Calculated properties

Compound & Space group & System & Functional & Result \\
\hline
zinc blende AsGa & F$\bar{4}$3m & temperature: 600 & r2SCAN meta-GGA & κ$_L$ along the highest-κ direction at 600 K (r2SCAN, BTE) 19.43 W/m-K; mean κ$_{lat}$ at 600 K with no phonon–isotope scattering (r2SCAN phonon BTE) 19.62 W/m-K; r2SCAN BTE 4ph share of heat-carrying phonon scattering at T = 600 K 18.3 %; r2SCAN BTE mean free path Λ$_{50}$ at 50% thermal conductivity accumulation at 600 K 77.6 nm; κ$_{lat}$ along the a axis at 600 K from the phonon Boltzmann equation in r2SCAN 19.43 W/m-K; component of the lattice thermal conductivity tensor along b at 600 K (DFT-r2SCAN, BTE) 19.43 W/m-K \\
Al$_{10}$MgO$_{16}$ & R3m & - & r2SCAN meta-GGA & κ$_L$ along the highest-κ direction at 600 K (r2SCAN, BTE) 11.80 W/m-K \\
Al$_2$MgO$_4$ spinel & Fd$\bar{3}$m & temperature: 600 & r2SCAN meta-GGA & κ$_L$ along the highest-κ direction at 600 K (r2SCAN, BTE) 15.42 W/m-K; mean κ$_{lat}$ at 600 K with no phonon–isotope scattering (r2SCAN phonon BTE) 15.52 W/m-K; r2SCAN BTE 4ph share of heat-carrying phonon scattering at T = 600 K 6.0 %; r2SCAN BTE mean free path Λ$_{50}$ at 50% thermal conductivity accumulation at 600 K 26.8 nm; κ$_{lat}$ along the a axis at 600 K from the phonon Boltzmann equation in r2SCAN 15.42 W/m-K; component of the lattice thermal conductivity tensor along b at 600 K (DFT-r2SCAN, BTE) 15.42 W/m-K \\
CdAl4As4Se & R3m & temperature: 600 & r2SCAN+rVV10 & κ$_L$ along the highest-κ direction at 600 K (r2SCAN, BTE) 8.78 W/m-K; mean κ$_{lat}$ at 600 K with no phonon–isotope scattering (r2SCAN phonon BTE) 6.64 W/m-K; r2SCAN BTE 4ph share of heat-carrying phonon scattering at T = 600 K 28.0 %; r2SCAN BTE mean free path Λ$_{50}$ at 50% thermal conductivity accumulation at 600 K 29.7 nm; κ$_{lat}$ along the a axis at 600 K from the phonon Boltzmann equation in r2SCAN 8.78 W/m-K; component of the lattice thermal conductivity tensor along b at 600 K (DFT-r2SCAN, BTE) 8.78 W/m-K \\